Simulation summary

Within r²SCAN, a (100)-oriented WSi₂C₃ surface (space group No. 44) (4.6 Å film) is found to have a vacuum work function of 4.7 eV.

a (112̄0)-oriented Cu₂Pt surface (space group No. 164) (4.0 Å film) was studied in PBEsol, where its vacuum work function equals 4.9 eV.

Within HSE03, a (100)-oriented Pd₈Fe₂Sb surface (space group No. 12) (13.3 Å film) is found to have a vacuum work function of 4.3 eV.

A (110)-cut slab of Cu₅Mg (about 10 Å thick ({311} on the underlying cubic axes), with Ag for the outermost Cu) was studied in PBEsol, where its vacuum work function equals 4.4 eV.